Calculated properties

Formula; Symmetry; System; Method; Remark; Result
thortveitite-type indium pyrosilicate; -; As on the O site (site 3 of 3), 1 out of 28; r2SCAN+D3(BJ)-ATM; -; "total magnetization of the cell 1 μ_B; largest atomic spin magnetic moment 0.265 μ_B"
Mg3GaSn4; Pmmm; neutral Sn-on-Ga antisite, 32-atom cell, from the pure elements; MACE-MPA-0 (machine-learned potential); -; E_form 0.17 eV
BaFe₂Si₂ (101); I4/mmm, No. 139; t_film = 3.8 Å; DFT (PBEsol); doubtful; spin polarization near E_F -57.85 %
Zr3Ti2Ag; P4/mmm; (110) surface, 10.8 Å film; HSE12; doubtful: it includes the strain energy of another functional's geometry; surface energy σ 1.66 J m-2